We ran r2SCAN meta-GGA on Nb5ZnSb2 [I4/mcm] and found that its real part of the dielectric function at 633 nm is -1.9 and its absorptive part ε2 of the complex permittivity for 633 nm light is 24. When Bi2MgSe4 [Fd-3m] is calculated with r2SCAN+rVV10 shifted to the HSE06 gap, the long-wavelength refractive index is 3.17, the electronic part of the relative permittivity (εel) is 10.0, the real part of the complex refractive index at 589 nm is 3.75, the energy at which direct absorption first reaches 1 per micrometre is 2.40 eV, the computed blueshift of the absorption onset from the bandgap is 0.63 eV and the energy at which direct absorption first reaches 10 per micrometre is 2.65 eV. We ran r2SCAN meta-GGA on Ca2PtScO6 [P2_1/c] and found that its abs(CQ) for Sc is 3.65 MHz and its maximum scandium nuclear quadrupole resonance (NQR) frequency is 0.731 MHz. We ran r2SCAN meta-GGA on Hf(AsO4)F [C2/m] and found that its energy above the hull (EAH) is 0.0 meV atom⁻¹, its E_coh is 5.70 eV/atom, its ρ_calc is 6.24 g/cm^3 and its ΔEf with SOC is -2.626 eV/atom. When NbV5Mo2 [I4/mmm] is calculated with r2SCAN meta-GGA, the magnetisation μ0M is 0.22 T and the spin polarisation at the Fermi level is -30 %. We ran r2SCAN meta-GGA on Ca3Au2Ga4 [C2/m] and found that its bulk resistivity times mean free path along the axis where the product is largest is 36.0 ×10⁻¹⁶ Ω m². We ran r2SCAN meta-GGA on UCoAl [P-62m] and found that its magnitude of the U spin magnetic moment with spin-orbit coupling is 1.58 Bohr magnetons and its total spin moment (SOC included) is 1.50 μB per formula unit. We ran r2SCAN+U shifted to the HSE06 gap on KZn2UCl8 [R-3] and found that its n⊥c (λ = 589 nm) is 1.78 and its refractive index at 589 nm for light polarized along c is 1.80. When KVO2(IO3)2 [P2_1/c] is calculated with r2SCAN shifted to the HSE06 gap, the refractive index at 589 nm normal to the bc plane is 2.00, the refractive index for 589 nm light polarised parallel to the b-axis is 2.00 and the refractive index at 589 nm for light polarized along c is 2.07. When In2TeCl [Pmmn] is calculated with r2SCAN+rVV10, the band center ε_5p − EF of occupied Te states is -3.06 eV, the 3p orbital population per Cl atom (occupied states) is 5.4 and the band center ε_3p − EF of occupied Cl states is -4.11 eV. When Sr2PbSe3 [Immm] is calculated with r2SCAN+rVV10 shifted to the HSE06 gap, the computed blueshift of the absorption onset from the bandgap is 0.05 eV, the energy at which direct absorption first reaches 10 per micrometre is 2.66 eV, the α_dir(589 nm) is 0.00 per μm and the ideal solar cell efficiency η (thickness L = 0.5 μm, direct absorption) is 10.1 %. We ran r2SCAN meta-GGA on Zr2Ti5Ni2Zn [P4/mbm] and found that its EFG tensor eigenvalue Vzz for Zr is 4.08 ×10²¹ V/m², its EFG asymmetry parameter η at the Zr site is 0.27, its abs(CQ) for Zr is 17.4 MHz, its maximum zirconium nuclear quadrupole resonance (NQR) frequency is 5.13 MHz, its EFG tensor eigenvalue Vzz for Ni is 6.62 ×10²¹ V/m² and its EFG asymmetry parameter η at the Ni site is 0.08. We ran r2SCAN+U on Co2P3O10 [P2_1/m] and found that its electron band mass is 4.70 m0. We ran r2SCAN meta-GGA on NbRu3Al2 [P4/mmm] and found that its E_form is -0.68 eV/atom. We ran r2SCAN+U+rVV10 on K3HgMn2Cl9 [P-3m1] and found that its energy above the hull (EAH) is 50 meV atom⁻¹, its ρ_calc is 3.17 g/cm^3 and its ΔEf with SOC is -1.690 eV/atom. We ran HSE06 hybrid DFT on Mn3WO6 [R3] and found that its computed band gap is 3.05 eV.